First-principles data

When Ga on As's site near the interface of pseudomorphic In0.5Ga0.5As on InP(001) (3.8 Å into the In0.5Ga0.5As from interface 1, at a site bonded to 2 Ga + 2 In) is calculated with TASK (remark: one site in one model; shallow levels aren't counted), the lowest-energy charge state with the Fermi level at the In<sub>0.5</sub>Ga<sub>0.5</sub>As valence band edge is 0.00 e and the thermodynamically stable charge state at E<sub>F</sub> = E<sub>CBM</sub> in In<sub>0.5</sub>Ga<sub>0.5</sub>As is -2 e.